r²SCAN+rVV10 with HSE06 band edges run on BaMg2P2(10-11)/AgGaSe2(110) heterojunction, coincidence cell 2 finished: valence band discontinuity ΔEv (positive if higher in the film) = 0.310 eV, conduction band discontinuity ΔEc (positive if higher in the film) = 0.678 eV
r²SCAN+rVV10 with HSE06 band edges run on Si(100)/RuP2(101) heterojunction finished: valence band discontinuity ΔEv (positive if higher in the film) = 0.286 eV, conduction band discontinuity ΔEc (positive if higher in the film) = 0.356 eV
r²SCAN+rVV10 with HSE06 band edges run on TeO2(100)/MgF2(100) heterojunction, coincidence cell 2 finished: valence band discontinuity ΔEv (positive if higher in the film) = 5.01 eV, conduction band discontinuity ΔEc (positive if higher in the film) = -0.494 eV
r²SCAN+rVV10 with HSE06 band edges run on Ag2SiO3(001)/SrGa4O7(001) heterojunction finished: valence band discontinuity ΔEv (positive if higher in the film) = 1.13 eV, conduction band discontinuity ΔEc (positive if higher in the film) = -1.23 eV